K₂SCl₄Br₂ (I4/m), (101) face, 11.3 Å slab / MS1 / electron affinity 3.99 eV
Ga₅N₂PAs₂ (R3m), (112̄0) face, 3.6 Å slab / WC / electron affinity 3.50 eV
ordered GaP₀.₅As₀.₅, thin (110)-oriented layer, thickness ≈ 10 Å / DFT-LDA / electron affinity 4.48 eV
Ba₂PN₃ (Cmcm), (110) face, 5.5 Å slab / HSE06 hybrid DFT / electron affinity 1.59 eV
MgNiO₃ (R3̄), (0001) face, 18.0 Å slab / HISS (remark: doubtful: the cell may not be fully relaxed) / electron affinity 5.96 eV
ordered SnS₁.₂Se₀.₈, freestanding sheet / DFT (PBEsol) / electron affinity 5.23 eV
CoTeO₃ (Pnma), (100) face, 12.0 Å slab / HISS (remark: not the ground state) / electron affinity 3.11 eV
BaSnNb₂O₈ (C2/m), (100) face, 4.5 Å slab / DFT (PBEsol) / electron affinity 4.25 eV
MgAg2GeSe4 (I-4), (100) surface, 14.8 Å film / DFT-LDA / electron affinity 5.30 eV
CdO (P6₃/mmc), (0001) face, 9.5 Å slab / r2SCAN+D4+SOC / electron affinity 4.68 eV
AgCuAl2Te4 (I-42m), (100) surface, 12.1 Å film / HSE06 hybrid DFT / electron affinity 4.26 eV
RaO, (11-20) film, about 12 Å thick, with Ba for the outermost Ra / HSE06 hybrid DFT / electron affinity 0.61 eV
KCuH₂ (C2/m), (110) face, 8.3 Å slab / r2SCAN meta-GGA / electron affinity 1.37 eV
NaCaP (F4̄3m), (110) face, 9.5 Å slab / TASK / electron affinity 0.75 eV
Pb2SeTe (I41/amd), (100) surface, 9.4 Å film / HSE06 hybrid DFT / electron affinity 3.61 eV
PtSSe (Cm), freestanding sheet, 1-layer-thick film / rVV10 (remark: doubtful) / electron affinity 4.52 eV
GaAl₂As₃ (Pmn2₁), (100) face, 10.0 Å slab / HISS / electron affinity 4.27 eV
Cs₂GeCl₅Br (I4mm), (100) face, 7.3 Å slab / HSE06 hybrid DFT / electron affinity 4.03 eV
Ca₂ScBiO₆ (P2₁/c), (010) face, 8.6 Å slab / HSE06 hybrid DFT / electron affinity 4.27 eV
Pb3Sn2Se5, (010) film, about 9 Å thick ({100} on the underlying cubic axes), with Mg for the outermost Sn / HSE06 hybrid DFT / electron affinity 3.75 eV
PtTe₂ (P6₃mc), freestanding sheet, 1-layer-thick film / rVV10 / electron affinity 4.24 eV
Ba₃ZnN₂O (P4/mmm), (110) face, 11.5 Å slab / HISS / electron affinity 1.32 eV
Rb₄Au₂O (C2/m), (010) face, 6.5 Å slab / vdW-DF-cx / electron affinity 1.29 eV
Cd₃ZnS₂Se₂ (Amm2), (010) face, 5.3 Å slab / HSE06 hybrid DFT / electron affinity 3.45 eV